r2SCAN+rVV10 gives RbNdS2(10-11) covered by Ga2AsP(100) [zincblende (110)] a work per unit area to separate the interface into two free surfaces of 0.44 J/m², a closest atomic contact across the interface of 2.36 Å and an interface dipole barrier of 2.09 eV.
r2SCAN predicts that the interface between a-Si0.9Ta0.1O1.76N0.2 and InAs (remark: a learned potential made the glass; this method failed its lab check) has a density of the insulating layer of 2.777 g/cm3 and an electronic contribution to the insulator's dielectric constant of 2.372.